- intermetallic ZrIn₂Ga (space group P4/mmm), Va_In⁰ center, 32-atom cell: r²SCAN DOS near EF (about ±0.4 eV) 0.447 states/eV per atom
- lithium niobium oxide (Li₅NbO₅) (space group C2/c), Va_Nb⁰ center, 44-atom cell: GGA-PBEsol total spin magnetic moment of the cell 3 μB, maximum local spin moment 0.564 μB